Simulation summary

| crystal | space group | system | method | remark | result |
|---|---|---|---|---|---|
| magnesium iridium rhodium germanide Mg₄IrRhGe₂ | #187 | - | HSE06 | doubtful: it includes the strain energy of another functional's geometry | enthalpy of formation -0.59 eV per atom |
| Hg₃SSeTe | #44 | neutral mercury vacancy (V_Hg) (next to 2 Se and 2 Te), supercell size: 30 atoms | r2SCAN | - | average nearest-neighbor outward relaxation at the defect site -0.449 Å; displacement d_max of the most displaced host atom 0.826 Å |